amorphous SiO2 with 4.1 OH per nm², pivalic acid adsorbed, 1.45 nm² cell by r2SCAN+rVV10 (remark: one patch of a glass that a learned potential made; the slab has a lower form) -> difference in cell dipole moment, after minus before adsorption (positive if its positive end points outward) -0.07 e Å, zero-point energy correction to the adsorption energy 0.08 eV, harmonic ΔS of adsorption at 250 °C and 1 bar -201 J/(mol K)